When hydroxylated monoclinic HfO2(001), with 7.6 bridging OH per nm², after adsorbing 7.6 HCl per nm² (1.05 nm² cell) is calculated with r²SCAN+rVV10 (remark: from a provisional projection), the average ICOHP of the Cl-Hf bonds for added Cl coordinated to 1 Hf is -3.65 eV and the ICOBI_avg (Cl–Hf) for added Cl with 1 Cl–Hf bonds is 0.57.